Formula  Symmetry  Case  Functional  Theoretical band gap [eV]
ZnScAlSe₃Te  P1  using the ZnGaAlSe₃Te cell parameters  r²SCAN0  3.21
CsK₃Te₂  P4̄m2  -  WC+SOC  1.74